Computed values

When a C dangling bond (backed by three Si) with added H near the interface of nitrided SiO2 on the polar faces of 4H-SiC (1.0 Å into the 4H-SiC from interface 2, the C face, (000-1), of 4H-SiC against nitrided SiO2) is calculated with r2SCAN (remark: one site in one model; a lower structure may be missing; the same calculation in HSE06 missed its lab check), the binding energy (positive if bound) relative to interstitial H 4.9 Å into the 4H-SiC (Fermi level at the VBM of 4H-SiC) is 2.95 eV, the binding energy (positive if bound) relative to interstitial H 4.9 Å into the 4H-SiC (Fermi level at mid-gap of 4H-SiC) is 4.26 eV and the binding energy (positive if bound) relative to interstitial H 4.9 Å into the 4H-SiC (Fermi level at the CBM of 4H-SiC) is 1.85 eV.